Simulation summary

| formula | symmetry | case | functional | calculated band gap [eV] |
|---|---|---|---|---|
| HfTiGe₂ | Amm2 | - | optB86b-vdW | 0.0 |
| Ba₂F₂IBr | P2₁/m | 2:2 superlattice | DFT (PBE) | 4.6 |